Formula & Space group & System & Theory & Remark & Result \\
\hline
Si(100)-(2×1) with one Si–NH$_{2}$ and one Si–H on every dimer (same-side NH$_{2}$ ordering along the row) & - & reaction N-H* + SiH3(NiPr2) → N-SiH3* + HNiPr2 (first ligand exchange), A$_{cell}$ = 1.18 nm² & HSE06-D3(BJ)//r2SCAN+rVV10 & its k-points omit Γ, so the gap may be too wide & calculated thin-slab band gap with surface states for the starting surface 1.96 eV; vacuum-aligned highest occupied eigenvalue of the initial slab -4.82 eV; lowest unoccupied eigenvalue of the slab prior to the step (E$_{vac}$ = 0) -2.85 eV; calculated electronic gap of the thin slab model with its surface states following the reaction and release of any volatile product 1.97 eV; energy of the slab's highest occupied state with respect to vacuum after reaction and desorption of any gaseous byproduct -4.91 eV; E$_{LUMO}$ of the reacted slab vs. vacuum (any gas-phase product removed) -2.94 eV \\
second TS of Si-N bond breaking in the Si₃N₄ model cluster Si(NHSiH$_{3}$)$_{2}$(NH$_{2}$)-NHSiH$_{3}$ by H$_{3}$PO$_{4}$ together with H$_{3}$O⁺ in aqueous solution & - & 3 further explicit waters, etchant at 1 mol/L, its parts already together, associative path; at this point: H transfer & ωB97M-V/SMD//B3LYP-D4 & - & Wiberg index of the scissile Si–N bond to the leaving group 0.63; net atomic charge of the silicon centre from intrinsic atomic orbitals 1.71 e; IAO partial charge of the leaving nitrogen atom -1.08 e \\
tungstenite (WS$_{2}$) & P6$_{3}$/mmc, no. 194 & carbon atom occupying a sulfur lattice site ($\mathrm{C_{S}}$), spin-polarized, total moment 0 μB at charge state 0 and 1 μB at charge state -1 & r2SCAN & such values missed their lab check & photoluminescence linewidth at 0 K for recombination of a conduction-band electron with the defect in charge state 0 0.11 eV; free-to-bound emission linewidth at 0 K (hole capture in charge state -1) 0.10 eV \\
GeSe$_{2}$ in non-crystalline form & - & reaction Ge-Se + HF → Ge-F + H-Se of one molecule with one Ge-Se bond, single site chosen for a low-energy product: bond length 2.4 Å, Ge under attack with 4 Se neighbors, departing Se with 2 Ge neighbors and a bond angle of 79° & transition-state theory on r2SCAN+rVV10 & not checked against measurements; a learned potential made the glass; the highest of 2 saddles; no tunnelling or back reaction & common logarithm of the preexponential factor A in s⁻¹ (T = 25 °C, zero-point contribution included) 13.8; lg k at 400 °C (rate constant k in s⁻¹, reactant molecule already beside the bond) 3.9; log₁₀ k$_{eff}$ (effective rate per bond in s⁻¹, equilibrium with 1 bar gas, 400 °C) 0.5; common logarithm of the preexponential factor A in s⁻¹ (T = 400 °C, zero-point contribution included) 12.7; lg k at 900 °C (rate constant k in s⁻¹, reactant molecule already beside the bond) 7.3; log₁₀ k$_{eff}$ (effective rate per bond in s⁻¹, equilibrium with 1 bar gas, 900 °C) 3.0 \\
amorphous In-Zn oxide (In:Zn = 2:1) & - & O atom (bonded to 3 In and 1 Zn; 3.24 Å from the defect) at an O vacancy holding one H (charge +1; as H on metal; the missing O was bonded to 4 In; nearest metals In at 2.1 Å, In at 2.2 Å, In at 2.4 Å, In at 2.8 Å and Zn at 3.7 Å) & r2SCAN & such values missed their lab check; a learned potential made the glass; the structure isn't a minimum in HSE06 & C_Q (e²qQ/h) of ¹⁷O -2.09 MHz; asymmetry parameter of the nuclear quadrupole interaction 0.87 \\
conversion of surface-bound HCOOH to surface-bound HCOO and one H adatom on Rh(111) with acac preadsorbed at an areal density of 1.9 nm⁻² & - & 1.57 nm² cell, acac: acetylacetonate & optB88-vdW//rev-vdW-DF2 & the same calculation in rev-vdW-DF2 missed its lab check on clean surfaces' barriers & activation energy (E$_{a}$) relative to the adsorbed reactant state 0.29 eV; E$_{TS}$ − E(separately adsorbed products) 0.81 eV \\
Cl diffusion into the Si/Ti-terminated Ti$_{5}$Si$_{3}$(0001) surface & - & 2.1 Cl atoms/nm², from the lowest-energy site within 2.15 Å below the surface to the lowest-energy site at a depth of 2.15–4.3 Å & r2SCAN+rVV10 + harmonic transition-state theory on rescaled rev-vdW-DF2 geometries and vibrations & not checked against measurements; the slab may have a lower magnetic state; run without spin, though it may be magnetic & decimal logarithm of the rate constant k in reciprocal seconds at 200 °C -21.4; decimal logarithm of the rate constant k in reciprocal seconds at 300 °C -15.5; decimal logarithm of the rate constant k in reciprocal seconds at 400 °C -11.3 \\
zinc-blende GaAs & F-43m & Sb on Ga's site, in its lowest form at each charge & r2SCAN & - & relaxation volume at charge +2, Fermi level at the top of the valence band 17.1 Å^3; defect relaxation volume in charge state +2 at E$_{F}$ = E$_{CBM}$ 52.5 Å^3; dΔE_f/dε for (001) in-plane biaxial strain (positive in tension), q = +2, ε$_{F}$ = 0 at the VBM -88 meV/%; first derivative of the defect formation energy with respect to tensile strain, [110] uniaxial stress, q = +2, Fermi level pinned at the top of the valence band -43 meV/% \\
an extra W atom in amorphous HfO2 & - & charge +6, mean over cells' lowest sites & r2SCAN & this method missed its lab check; a learned potential made the glass & d$_{min}$(W–X), X = any neighbouring atom 1.80 Å \\
amorphous In-Ga-Zn-O (In:Ga:Zn = 4:1:1) & - & O atom (of a hydroxyl; neighbours In at 2.09 Å (which has 5 O), In at 2.28 Å (6 O), In at 2.41 Å (6 O); H at 0.972 Å; 0.97 Å from the defect) at interstitial H (charge +1; as a hydroxyl; nearest metals In at 2.5 Å, In at 2.5 Å, In at 2.8 Å, In at 3.0 Å and In at 3.3 Å) & HSE06 on r2SCAN geometries & such values missed their lab check; a learned potential made the glass & C_Q (e²qQ/h) of ¹⁷O -5.41 MHz; asymmetry parameter of the nuclear quadrupole interaction 0.51 \\
NH$_{2}$/NH-terminated β-Si$_{3}$N$_{4}$(10$\bar{1}$0) (4.5 NH$_{2}$ nm⁻², 4.5 NH nm⁻²) & - & band of the symmetric C-H stretch of CH3 bonded to N (the higher in wavenumber of 2 such; 3 modes per cell) at the reacting site after the step N-H* + Hf(NMe2)4 → N-Hf(NMe2)3* + HNMe2, 1.3 nm² per periodic cell & rev-vdW-DF2 & the product may have lower forms & mean internuclear distance r of the bonds taking part in the stretch 1.112 Å \\
reaction Co(iPr-amd)2(g) + 17/10 SiH4(g) → Co(s) + 17/10 SiH3N(C(CH3)(NCH(CH3)2))(CH(CH3)2)(g) + 1/4 CH3CH2CH3(g) + 3/5 HCN(g) + 21/20 CH4(g) & - & iPr-amd: N,N'-diisopropylacetamidinate & rev-vdW-DF2 & this method missed its lab check, putting depositions too far uphill & reaction energy (electronic) -2.00 eV; reaction free energy ΔG(T = 200 °C, p$_{i}$ = 1 bar for each gas) -2.75 eV; reaction free energy ΔG(T = 300 °C, p$_{i}$ = 1 bar for each gas) -2.92 eV; reaction free energy ΔG(T = 400 °C, p$_{i}$ = 1 bar for each gas) -3.09 eV \\
orthorhombic hafnium oxide (HfO$_{2}$) & Pca2$_{1}$, no. 29 & silicon–yttrium defect pair ($\mathrm{Si_{Hf}}$–$\mathrm{Y_{Hf}}$), charge 0, spin 1/2, about C1 symmetry, nucleus: O with 3 Hf at 2.08 to 2.22 Å and 1 O at 2.19 Å, 2.19 Å from the atom with the most spin & HSE06 & a lower, rearranged state exists; the electron may be partly the host's own & N$_{p}$↑ − N$_{p}$↓ in the atom's PAW sphere 0.299 electrons \\
6-layer MoS$_{2}$ with AbA BcB AbA BcB CaC BcB stacking & - & stacking listed bottom to top, anions in uppercase & HSE06 on r2SCAN+rVV10 geometries & not checked against measurements & fraction of the VBM probability density in layer 6 from the bottom 7 %; conduction band edge at K with respect to the vacuum level above the slab -4.271 eV; CBM weight on layer 1 from the bottom 0.00 %; CBM weight on layer 2 from the bottom 0.00 %; CBM weight on layer 3 from the bottom 100 %; CBM weight on layer 4 from the bottom 0.00 % \\
Nb & Im-3m & interstitial He at the 1/2⟨111⟩ screw dislocation, Burgers vector 1/2⟨111⟩, line along ⟨111⟩, one defect per 8.5 Å of line & PBEsol & - & distance between He and its closest neighboring atom in the bulk 1.99 Å; net charge on the helium atom from Löwdin population analysis, in the bulk 0.24 e \\
pristine Cu$_{2}$O(111) surface & - & 1.24 nm² slab cell & r2SCAN+rVV10 & - & valence-band maximum (VBM) of the upper half-slab on the absolute vacuum scale -5.18 eV; LUMO energy of the top half of the slab with respect to the vacuum level -4.31 eV \\